Simulation summary

1. TaIrZn2 [F-43m], Ni substituting for Zn (next to 4 Ir and 4 Zn), 1 in 16: LMBJ (remark: doubtful: the moment doesn't fit the electron count, so bands are partly filled on this k-mesh) total spin moment ms of the cell 1.404 μ_B, largest atomic spin magnetic moment 0.595 μ_B
2. wolframite-type InNbO₄, Er substitutional on Nb, 1 in 4: DFT-PBEsol total spin moment ms of the cell 5 μ_B, largest atomic spin magnetic moment 3.127 μ_B
3. Ge5C [P-3m1], neutral C interstitial, 36-atom cell: r2SCAN+rVV10 (remark: doubtful: the moment doesn't fit the electron count, so bands are partly filled on this k-mesh) total spin moment ms of the cell 0.625 μ_B, largest atomic spin magnetic moment 0.315 μ_B
4. Hf3TiS4Se4, Nb substituting for Hf (site 2 of 3) in a sheet, 1 in 9: DFT-PBEsol (remark: doubtful) total spin moment ms of the cell 0.500 μ_B, largest atomic spin magnetic moment 0.163 μ_B
5. wolframite-type NiMoO4 [P2/c], Fe substituting for Ni, 1 in 4: DFT-PBEsol (remark: not the ground state) total spin moment ms of the cell 10 μ_B, largest atomic spin magnetic moment 3.580 μ_B
6. RbMgCl₃ [Pm3̄m], Sb substitutional on Mg, 1 in 7: r2SCAN+rVV10 total spin moment ms of the cell 1 μ_B, largest atomic spin magnetic moment 0.447 μ_B
7. double perovskite MgLa₂GeO₆, Cr substitutional on Ge, 1 in 4: GAM total spin moment ms of the cell 2 μ_B, largest atomic spin magnetic moment 2.171 μ_B
8. TaNi14Zn [P4/mmm], neutral Zn-on-Ni antisite (site 5 of 5), 32-atom cell: DFT-HSE06 total spin moment ms of the cell 12.97 μ_B, largest atomic spin magnetic moment 1.205 μ_B